Computed values

Within r2SCAN with HSE06 band edges, a Sn-on-Cu antisite defect (Sn_Cu) in wurtzite-stannite copper cadmium tin sulphide (remark: further charges may be stable) is found to have an unpaired-electron count n_unp at a net charge of +2 of 1 and an unpaired-electron count n_unp at a net charge of +1 of 0.00. Within DFT (r2SCAN), the (100) surface of LaAgAs2 (space group Pbcm) (ending in LaAs over Ag) is found to have a surface energy of 0.88 J/m^2. A small hole polaron in barium digermanide (space group No. 62) was studied in DFT (r2SCAN) (remark: no self-trapped carrier was found), where its polaron binding energy equals 0.00 eV. A La-on-Ta antisite defect (La_Ta) in Ba2LaTaO6 (space group No. 12) was studied in r2SCAN with HSE06 band edges (remark: further charges may be stable), where its unpaired-electron count n_unp at a net charge of -1 equals 1 and its unpaired-electron count n_unp at a net charge of -2 equals 0.00.